{"formula": "bare (0001)-oriented Ru", "case": "band of the wag of H bonded to B and Ru (the higher in wavenumber of 2 such; one mode per cell) at the reacting site after the step BH3 → BH2* + H*, 1.0 nm² cell", "xc": "PBEsol", "remark": "such values missed their lab check in r2SCAN+rVV10; the product may have lower forms", "harmonic frequency [cm⁻¹]": 591}
{"formula": "aqueous-phase acidic hydrolysis of the silicon–nitrogen bond by H3O⁺ in silicon nitride modeled as the Si(NH2)2(OH)-NHSiH3 cluster", "case": "1 further explicit water, etchant at 1 mol/L, associative path", "xc": "ωB97M-V/C-PCM//B3LYP-D4", "remark": "this method missed its lab check; the change with temperature is unreliable; probably overstates the barrier, as another protonated group would leave first; with so few waters the barrier may be far off; ωB97M-V's Si-N barriers are far below those from measured etch rates", "log10 of the per-bond transition state theory rate in s⁻¹ at 80 °C in 1 M etchant": -2.7, "log10 of the per-bond transition state theory rate in s⁻¹ at 160 °C in 1 M etchant": -0.2}
{"formula": "ZrC", "sg": "Fm-3m", "case": "Ni migration by the interstitial mechanism", "xc": "r2SCAN", "Q_Bader(Ni), lowest-energy state [e]": -0.02, "magnetic moment of the nickel atom in the minimum-energy configuration [Bohr magnetons]": 0, "ΔV_rel (ground state) [Å³]": 14.6, "minimum Ni-C distance in the ground state [angstrom]": 2.04, "minimum Ni-Zr distance in the ground state [angstrom]": 2.29}
{"formula": "BiBr3 as a crystalline solid", "case": "layered structure, space group C2/m, 2 formula units per primitive cell", "xc": "r2SCAN-D4//rev-vdW-DF2", "remark": "the same calculation in rev-vdW-DF2 missed its lab check on differences between like compounds; melting and decomposition are ignored", "log10(p_vap/Pa) at 25 °C": -6.7, "log10(p_vap/Pa) at 250 °C": 2.3, "log10(p_vap/Pa) at 300 °C": 3.3, "log10(p_vap/Pa) at 350 °C": 4.2, "T_sub(P_vap = 1 Torr) [K]": 514}
{"formula": "pyridine adsorbed on GaAs(100)-(2×2), ending in As dimers with one H each", "case": "coverage 0.78 per nm², intact", "xc": "rev-vdW-DF2//r2SCAN+rVV10", "remark": "not checked against measurements", "E_ads (negative for stable adsorption) [eV]": -0.43}
{"formula": "3C-carborundum", "case": "Sc_{Si}, net spin 1 μB at charge 0 and 0 μB at charge -1", "xc": "HISS", "remark": "from an extrapolated curve; such barriers missed their lab check, and real ones can be far lower", "classical barrier to hole trapping by the defect in charge state -1, from configuration-coordinate curves [eV]": 0.05}
{"formula": "protonolysis reaction NbCl5(g) + CH3SH(g) → Nb(CH3S)Cl4(g) + HCl(g)", "xc": "transition-state theory with Eckart tunneling on ωB97M-V//ωB97X-D3(BJ)", "remark": "this method missed its lab check on rates", "base-10 logarithm of the limiting high-pressure rate constant k∞ in cm³ molecule⁻¹ s⁻¹ at 100 °C": -17.5, "base-10 logarithm of the limiting high-pressure rate constant k∞ in cm³ molecule⁻¹ s⁻¹ at 200 °C": -16.8, "base-10 logarithm of the limiting high-pressure rate constant k∞ in cm³ molecule⁻¹ s⁻¹ at 300 °C": -16.3, "base-10 logarithm of the limiting high-pressure rate constant k∞ in cm³ molecule⁻¹ s⁻¹ at 400 °C": -15.9}
{"formula": "transition state of the gas-phase ligand metathesis of IrCl(CO)3 with SiH(CH3)3 yielding IrH(CO)3 and SiCl(CH3)3", "case": "singlet path, step 2 of 2", "xc": "ωB97X-D3(BJ)", "silicon–chlorine distance for the bond that the reaction forms [angstrom]": 2.37, "MBO of the Si–Cl bond that forms in the reaction": 0.67}
{"formula": "pristine (001) facet of m-HfO2", "case": "surface Hf atom (bonded to 4 O, and to O of the adsorbate; 0.9 Å below the adsorbate-free surface's top heavy atom) beside reacted HCOOH (split into CHO2 (on Hf) and H (on O)), coverage 0.95 per nm²", "xc": "r2SCAN ΔSCF on r2SCAN+rVV10 geometries", "remark": "its lab check passed, but had no case like this; the surface is metastable, as it has a lower form; its calibration, in a metal, may not carry over; other products may be lower; less sure for a transition metal in a compound", "Hf 4f7/2 binding energy (referenced to the vacuum level of the adsorbate-free surface, calibrated to one measured line) [eV]": 22.25}
{"formula": "alpha-aluminum(III) oxide", "sg": "R-3c", "case": "(Cl_{O}–Ge_{Al}) defect complex, charge +1, spin 1/2, about C1 symmetry, nucleus: O with 3 Al at 1.86 to 1.98 Å and 1 Ge at 1.95 Å, 1.95 Å from the atom with the most spin", "xc": "DD-PBE0 on HSE06 geometries", "remark": "this charge is never the stable one", "a_iso(¹⁷O) [MHz]": -116, "¹⁷O dipolar hyperfine coupling T (A∥ = a_iso + 2T) [MHz]": -20.1, "spin density integrated over the atom's Voronoi cell [electrons]": 0.117}
{"formula": "a-InGaZnO4 terminated by OH at an areal density of 6.9 nm⁻²", "case": "band of the Mo-Cl stretch of Cl bonded to Mo (mixed with the In-O stretch of OH bonded to Ga and In; one mode per cell) at the reacting site before the step O-H* + O-MoO2Cl* → (O)2MoO2* + HCl (earlier: MoO2Cl2 binds at O-H and loses Cl as HCl), 1.2 nm² cell", "xc": "r2SCAN+rVV10", "remark": "one small patch, and a learned potential made the glass; less sure, as it couples to atoms that were held", "contribution of the assigned motion to the band [%]": 39}
{"formula": "amorphous Ga-Zn mixed oxide with a molar Ga-to-Zn ratio of 2:1", "case": "Zn atom (bonded to 4 O at 1.90 to 2.12 Å), defect-free, quenched sample 3", "xc": "r2SCAN", "remark": "such values missed their lab check; a learned potential made the glass", "QCC C_Q for Zn-67 [MHz]": 29.9, "asymmetry parameter η of the electric field gradient tensor": 0.53}